Computed values

F-43m CuCl(110) on I-42d CuInS2(110) by r²SCAN+rVV10 -> work of separation 0.83 J m⁻², smallest atom-to-atom distance between the two slabs 2.19 Å, dipole at the interface 0.05 eV
Pmn21 Cu2MgSiS4(010)/I41/a CaZnF4(101) interface by r²SCAN+rVV10 -> work of separation 0.55 J m⁻², shortest nearest-neighbour distance across the interface 1.89 Å, interfacial dipole energy -0.18 eV
F-43m SiC(100)/I4/mcm SrS2(001) interface by r²SCAN+rVV10 -> work of separation 3.68 J m⁻², shortest nearest-neighbour distance across the interface 1.86 Å, interfacial dipole energy 0.88 eV
R-3c Al2O3(01-12)/P63mc AlN(10-10) interface by r²SCAN+rVV10 -> work of separation 1.60 J m⁻², shortest nearest-neighbour distance across the interface 1.85 Å, interfacial dipole energy -0.12 eV
Pm-3m TiIr3(110)/I-42d CuGaS2(110) interface by r²SCAN+rVV10 (remark: this method failed a lab check: work of separation) -> work of separation 2.62 J m⁻²
Pnma Cr3C(010)/Fm-3m PbSe(111) interface by r²SCAN+rVV10 (remark: this method failed a lab check: work of separation) -> work of separation 2.80 J m⁻²
Pm-3m SrZrO3(110) on P-4m2 InGaP2(100) [zincblende (110)] by r²SCAN+rVV10 -> work of separation 1.42 J m⁻², shortest nearest-neighbour distance across the interface 1.89 Å, interfacial dipole energy -1.18 eV
Fm-3m Pt(100)/I41/a SrZnF4(001) interface by r²SCAN+rVV10 (remark: this method failed a lab check: work of separation) -> work of separation 0.57 J m⁻²